| Crystal | Space group | Case | Functional | Remark | Result |
|---|---|---|---|---|---|
| GaN(0001)–Al2SiO5 interface structure | - | Ga atom (bonded to 4 N at 1.94 to 1.95 Å; 6.1 Å into the GaN from the interface at the Ga face (0001) of GaN) in a stack | r2SCAN ΔSCF on HSE06 geometries | atoms' shifts narrowly missed their lab check; one small model of the interface | Ga 2p binding energy shift relative to the average inside the GaN layer 0.00 eV |
| α-cristobalite SiO2(101) with 4.9 F per nm² | - | top Si atom (originally bonded to 3 O and 1 F) carrying 1 Me2amd (the surface has 1 F fewer; Me2amd = N,N'-dimethylacetamidinate), 1.63 nm² cell | r2SCAN+rVV10 | - | Bader charge of the Si atom 3.32 e; Σq_Bader over the ligands -0.74 e; Si atom outward displacement 0.13 Å; length of the shortest bond between Si and a surface atom 1.62 Å; number of remaining Si–surface bonds 3 |
| lone Ti ad-atom on Ir(111) | - | - | transition-state theory on PBEsol with r2SCAN+rVV10's prefactor | the same calculation in r2SCAN+rVV10 missed its lab check on barriers | single-path hopping rate in the most favorable direction at 25 °C 240000 s⁻¹; single-path hopping rate in the most favorable direction at 100 °C 6.7e+06 s⁻¹; single-path hopping rate in the most favorable direction at 250 °C 3e+08 s⁻¹; single-path hopping rate in the most favorable direction at 400 °C 2.4e+09 s⁻¹ |
| gas-phase abstraction Ru(Me-amd)2(CO)2 + H → Ru(CH3NC(CH3)NCH2)(Me-amd)(CO)2 + H2 | - | Me-amd: N,N'-dimethylacetamidinate | ωB97X-D3(BJ) | - | charge on Ru in the first product from Hirshfeld population analysis 0.42 e; distance between the two newly bonded H atoms in the second product 0.76 Å; Mayer bond order between the two newly bonded H atoms of the second product 1.00 |
| amorphous mixed oxide of indium, gallium and zinc in the atomic proportions 5:1:3 | - | O atom (bonded to 1 In and 2 Zn; to 2 In and 2 Zn without the defect; 2.81 Å from the defect) at interstitial H (charge -1; as a hydroxyl; nearest metals Zn at 2.4 Å, Zn at 2.5 Å, In at 2.5 Å, In at 2.9 Å and In at 3.3 Å) | LAK on r2SCAN geometries | such values missed their lab check; a learned potential made the glass; it may ionize in a larger cell; metals trap two of the electrons, and in HSE06 such forms are almost never as stable as charge +1; includes a lasting rearrangement of the glass | C_Q(¹⁷O) -2.95 MHz |
| a-Ta2O5 with a surface OH coverage of 4.7 per nm² | - | reaction [C6H5N]H* + Hf(NMe2)4 → [C6H5N]Hf(NMe2)3* + HNMe2 (Hf(NMe2)4 = tetrakis(dimethylamido)hafnium) at a full inhibitor layer of aniline (bound by aniline + OH* → C6H6N* + H2O; 3.9 per nm²), cell footprint 1.27 nm² | r2SCAN+rVV10 | not checked against measurements; one patch of a glass that a learned potential made; the slab has a lower form | overall reaction energy, separated reactants to separated products 0.31 eV |
| Rh | Fm-3m | Cl at a vacancy trap site, Cl in 12-fold Rh coordination | r2SCAN meta-GGA | - | Cl vibrational energy ħω (lowest of three modes, frozen host lattice) 14 meV; second-lowest of the three local vibrational mode energies of Cl (host atoms fixed) 14 meV; highest vibrational mode energy ħω of Cl (host atoms fixed) 21 meV |
| gas-phase reaction Zr(NiPr2)(OMe)3 → ZrH(OMe)3 + iPrN=CMe2 | - | - | ωB97M-V//PBE0-D3(BJ) | not checked against measurements; the saddle lies below the separated products | ΔH^‡(298 K), single step 149.1 kJ/mol; ΔG‡ (298 K, 1 bar), one step 158 kJ/mol; ΔG‡ (500 K, 1 bar), one step 162 kJ/mol; ΔG‡ (700 K, 1 bar), one step 165 kJ/mol |
| silicon vacancy close to the Si(001)/Si4O5N2 interface | - | 3.3 Å deep on the Si side of interface 2, 4 Si bonds at the site | HSE06 hybrid DFT | one site in one model; the carrier is trapped on other atoms nearby; this method missed its lab check | one third of the trace of the 29Si hyperfine tensor A, atom with the most spin, charge state +1 -259.1 MHz |
| reaction Mo((CH3)3CN)(NH)* → Mo((CH3)3CNH)N* on Mo/N-terminated β-Mo2N(001) | - | - | harmonic transition-state theory on RPBE//rev-vdW-DF2 | - | log10 of the reverse rate constant in s⁻¹ at 300 °C -6.5 |
| amorphous mixed oxide of indium, gallium and zinc in the atomic proportions 1:3:2 | - | In atom (bonded to 5 O at 2.07 to 2.29 Å), sample 5, generated by quenching, no defect introduced | r2SCAN meta-GGA | such values missed their lab check, which had only other elements; a learned potential made the glass | C_Q(¹¹⁵In) 101 MHz; EFG tensor asymmetry 0.62 |
| elementary step CH3C(CH2)NC* → CH3C(CH2)N* + C* on NiSi(111) with mixed Ni/Si termination | - | - | rev-vdW-DF2 | this method missed its lab check; the surface itself rearranges; the barrier may be far too high, as the path may not begin at the reactant's lowest pose | intrinsic activation energy of the surface step, from the adsorbed reactant 1.40 eV |
| gaseous NBr⁻ | - | quartet, in loosely held pieces, anion of: nitrogen monobromide | ωB97X-D3(BJ) | - | E_ZPE 0.007 eV; harmonic frequency 114 1/cm |
| unmodified (001) face of monoclinic-phase HfO2 | - | etch step *OH + *OH → *O + H2O(g) (H2O forming from OH and a neighbouring OH; once the site has reacted with 2 HF), simulation cell with a 1.06 nm² cross-section parallel to the surface | r2SCAN+rVV10 | the surface is metastable, as it has a lower form | TS Bader partial charge on the reacting H atom 0.66 e |
| the (50-51)[1-210] symmetric tilt grain boundary in hcp Ru | - | - | DFT (PBEsol) | not checked against measurements | interfacial work of separation 5.43 J m⁻² |
| substitutional nitrogen impurity (N_O) in amorphous In-Ga-Zn-O of composition In:Ga:Zn = 3:2:1 | - | host O site with Ga/Zn/Zn/In neighbours originally at 1.87/2.04/2.09/2.10 Å | DD-PBE0 | a learned potential made the glass; not checked against measurements, and a related check on crystals missed; a single hole may be bound too weakly; one site in one model; includes a lasting rearrangement of the glass | trap depth Ec − Et (+/0) 1.43 eV; trap level Et − Ev (+/0) 1.96 eV |
| (111) surface of silicon with one H atop every top-layer Si atom | - | etch step (*Si)3SiH + HBr(g) → (*Si)2SiHBr + *SiH (HBr breaking the Si-Si back bond), simulation cell with a 1.15 nm² cross-section parallel to the surface | r2SCAN+rVV10 | - | length of the newly formed Si-Br bond in the product 2.26 Å; length of the newly formed Si-H bond in the product 1.49 Å |
| ZnInGaO4 | R3m | B on Zn's site, ordered model, charge +1, no free-carrier scattering, 1e20 defects/cm³ | r2SCAN + T-matrix and Boltzmann transport | this method missed its lab check on dopants that give free carriers; the defect's scattering is probably a little low; the real, disordered material conducts heat much less well | average phonon-defect scattering rate at 0.5 THz 0.025 ns⁻¹; average phonon-defect scattering rate at 1 THz 0.47 ns⁻¹; average phonon-defect scattering rate at 1.5 THz 3.6 ns⁻¹; average phonon-defect scattering rate at 2 THz 33 ns⁻¹; average phonon-defect scattering rate at 3 THz 77 ns⁻¹; average phonon-defect scattering rate at 4 THz 100 ns⁻¹ |
| step in which adsorbed MoO2Br2 and adsorbed B react to give adsorbed MoO2Br and adsorbed BBr on Mo(321) | - | - | RPBE//rev-vdW-DF2 | this method puts whole depositions too far uphill | reaction energy relative to isolated adsorbed species, without coadsorbate interactions 0.37 eV |
| initially bare Al(110), after adsorbing 13.3 O per nm² | - | 0.90 nm² cell | r2SCAN+rVV10 | a rebuilt layer, which a real surface needn't reach; from a provisional projection | average ICOHP per intact Al–Al back bond before the surface is modified, for a lifted surface Al that goes on to bind 4 added O -2.41 eV; average ICOHP per intact back bond to Al on the modified surface (raised surface Al coordinated by 4 added O) -0.70 eV |
| electron-impact cracking of AlH2Cl gas to AlHCl⁺ + H + 2e⁻ | - | - | PBE0-D3(BJ)//ωB97X-D3(BJ) | not checked against measurements | 0 K thermochemical threshold energy 10.89 eV |
| surface dissociation step Al(CH3)2Cl2* + * → Al(CH3)2Cl* + Cl* on Al/Rh-terminated RhAl(110) | - | - | optB88-vdW//rev-vdW-DF2 | the same calculation in rev-vdW-DF2 missed its lab check; no saddle was found on the path | top of the proposed energy profile, referenced to the adsorbed reactant 0.30 eV |
| gas-phase reaction SbEtCl2 → SbCl2 + Et | - | - | a collision-limit estimate on ωB97M(2)//PBE0-D3(BJ) | not checked against measurements | log10 k∞ (s⁻¹), upper bound, 200 °C -7.1; log10 k∞ (s⁻¹), upper bound, 300 °C -2.5; log10 k∞ (s⁻¹), upper bound, 400 °C 0.8 |
| nitrided SiO2 film on a 4H-SiC(11-20) substrate | - | Si atom (bonded to 1 O at 1.60 Å, 1 N at 1.76 Å and 2 C at 1.84 to 1.88 Å; 1.8 Å from the defect's centre; 0.8 Å into the 4H-SiC from the interface) at a C dangling bond (backed by three Si) (charge 0; spin moment 1 μB; 0.8 Å into the 4H-SiC from the interface) in a stack | HSE06 ΔSCF | atoms' shifts narrowly missed their lab check; one small model of the interface; the mean of any spin-split line; the frozen core made Si's shifts 12% too large in test molecules | Si 2p core-level shift relative to the mean binding energy inside defect-free 4H-SiC 0.86 eV |